Calculated properties

Al4Ta11 in P2/m was studied in r2SCAN meta-GGA, where its V/N equals 17 Å3/atom.
Ca3Au4In in R-3m was studied in r2SCAN meta-GGA, where its V/N equals 22 Å3/atom.
Within r2SCAN meta-GGA, Ce5YN6 in C2/m is found to have a V/N of 16 Å3/atom.
NpPaBa2O6 in Fm-3m was studied in r2SCAN meta-GGA, where its V/N equals 18 Å3/atom.
Zn11NiCa in C2/m was studied in r2SCAN meta-GGA, where its V/N equals 15 Å3/atom.
BiSr6Se4 in Cmcm was studied in r2SCAN+rVV10, where its V/N equals 33 Å3/atom.
In5PdSr in P4/mmm was studied in r2SCAN meta-GGA, where its V/N equals 25 Å3/atom.
PuCs2I5Cl in Cm was studied in r2SCAN+U, where its V/N equals 47 Å3/atom.